Calculated properties

[r2SCAN+rVV10] amorphous 75.8ZrO2·24.2Nb2O5 (remark: a learned potential made the glass; this method failed its lab check; its conductivities tend to be low): Allen–Feldman (AF) thermal conductivity at T = 300 K = 0.965 W m-1 K-1, coefficient of thermal diffusivity at 300 K = 0.395 mm²/s